Calculated properties

At the PBE level, a sheet of ZnO shows a valence band maximum below the vacuum level of 4.28 eV. At the r²SCAN+D3(BJ) level, a two-dimensional structure of Sb2SSeI2 (-3% biaxial strain in its plane) shows a valence band maximum below the vacuum level of 6.24 eV. According to WC, a two-dimensional structure of WMoS3Se (remark: doubtful) has a valence band maximum below the vacuum level of 5.89 eV. At the HSE06@PBE level, a two-dimensional structure of Pb2SnGeS4 (remark: doubtful) shows a valence band maximum below the vacuum level of 3.83 eV. According to PBEsol, a two-dimensional structure of YInTe2Cl2 (+2.4% biaxial strain in its plane) (remark: doubtful) has a valence band maximum below the vacuum level of 5.90 eV. At the PBE level, a two-dimensional structure of WSSe (+1.2% biaxial strain in its plane) (remark: doubtful) shows a valence band maximum below the vacuum level of 5.58 eV. At the HSE06@PBE level, a sheet of SnGeSeTe (-0.8% uniaxial strain along a shortest lattice vector) (remark: doubtful) shows a valence band maximum below the vacuum level of 4.00 eV. According to RPBE, a sheet of Bi2SeTe2 has a valence band maximum below the vacuum level of 5.41 eV. At the MS2 level, a two-dimensional structure of GST-124 (-0.75% biaxial strain in its plane) (remark: doubtful) shows a valence band maximum below the vacuum level of 4.51 eV. According to PW91, a sheet of BiSbSeTe2 (+4.5% uniaxial strain in its plane, at right angles to a shortest lattice vector, other dimensions held) has a valence band maximum below the vacuum level of 5.12 eV. At the PBEsol level, a two-dimensional structure of HfSSe shows a valence band maximum below the vacuum level of 5.70 eV. At the HSE06 level, a two-dimensional structure of InSbSeTe2 (on the lattice of BiSbSeTe2) shows a valence band maximum below the vacuum level of 5.79 eV. According to PBEsol, a two-dimensional structure of diarsenic triselenide (+2.4% uniaxial strain along a shortest lattice vector) has a valence band maximum below the vacuum level of 5.25 eV. At the HSE06 level, a two-dimensional structure of ZrPb3S8 shows a valence band maximum below the vacuum level of 7.21 eV. According to PBE, a two-dimensional structure of In6TeS5 (-1.5% uniaxial strain along a shortest lattice vector) (remark: doubtful) has a valence band maximum below the vacuum level of 6.33 eV. According to r²SCAN, a two-dimensional structure of SnSSe (on the lattice of PtSSe) (remark: doubtful) has a valence band maximum below the vacuum level of 6.22 eV. At the r²SCAN+D4 level, a two-dimensional structure of Sb2Te2Se shows a valence band maximum below the vacuum level of 5.09 eV. At the HSE03 level, a two-dimensional structure of CaH4ZnO4 shows a valence band maximum below the vacuum level of 5.47 eV. According to PBE, a sheet of PbO (+6% uniaxial strain in its plane, at right angles to a shortest lattice vector) has a valence band maximum below the vacuum level of 4.52 eV. At the r²SCAN+rVV10 level, a sheet of Mg2SnBr6 (-1.6% biaxial strain in its plane) shows a valence band maximum below the vacuum level of 6.33 eV. At the PBEsol level, a two-dimensional structure of SbNbC2 (+2.4% uniaxial strain in its plane, at right angles to a shortest lattice vector, other dimensions held) (remark: doubtful) shows a valence band maximum below the vacuum level of 5.78 eV. According to PBE, a two-dimensional structure of GeSnSe4 (+2.4% biaxial strain in its plane) has a valence band maximum below the vacuum level of 6.04 eV. According to HSE06@PBE, a two-dimensional structure of germanium(II) telluride has a valence band maximum below the vacuum level of 4.35 eV. According to PBE, a two-dimensional structure of SnGeSb4Te8 (remark: doubtful) has a valence band maximum below the vacuum level of 5.08 eV. At the rev-vdW-DF2 level, a two-dimensional structure of Hf3TiSe8 (+0.5% uniaxial strain in its plane, at right angles to a shortest lattice vector) shows a valence band maximum below the vacuum level of 5.58 eV. According to HSE06, a sheet of TiSeTe (remark: doubtful) has a valence band maximum below the vacuum level of 5.75 eV. At the WC level, a two-dimensional structure of BiSbS3 shows a valence band maximum below the vacuum level of 6.01 eV. At the PBE level, a two-dimensional structure of stannic selenide shows a valence band maximum below the vacuum level of 6.05 eV. At the PBEsol+U level, a two-dimensional structure of manganous chloride shows a valence band maximum below the vacuum level of 7.23 eV. At the PBE level, a two-dimensional structure of SnGeTe2 (remark: doubtful) shows a valence band maximum below the vacuum level of 4.41 eV. At the PBEsol level, a two-dimensional structure of Bi2SSeTe (+0.75% biaxial strain in its plane) (remark: doubtful) shows a valence band maximum below the vacuum level of 5.93 eV. According to PBE+D3, a two-dimensional structure of Cd2ZnCl6 (+2.4% biaxial strain in its plane) has a valence band maximum below the vacuum level of 8.02 eV.